First-principles data

compound, symmetry, case, method, remark, result
TaMo, Pm-3m, "(110) surface, 9.0 Å film", DFT-PBEsol, -, nearest-neighbor distance averaged over all atoms 2.708 angstrom; slab thickness d between the centres of the outermost atoms 6.703 angstrom; minimum nearest-neighbour distance 2.691 angstrom
SnSiO4, C2, -, DFT-r2SCAN, doubtful: it includes the strain energy of another functional's geometry, ΔH_f -2.17 eV atom⁻¹